bare (0001) face of beta-Si3N4, surface N atom (bonded to 2 Si, and to In of the adsorbate; 0.3 Å below the adsorbate-free surface's top heavy atom; one of 3 alike) beside reacted InMe3 (split into In (on N) and 3 × CH3 (on Si)), areal coverage of 0.67 per square nanometer
functional: PBEsol ΔSCF on r2SCAN+rVV10 geometries
remark: its lab check passed, but had no case like this; the surface is metastable, as it has a lower form; other products may be lower
N 1s XPS binding energy referred to the vacuum level of the surface before adsorption and calibrated to a single measured peak: 402.41 eV
N 1s binding energy shift relative to the substrate peak: -0.40 eV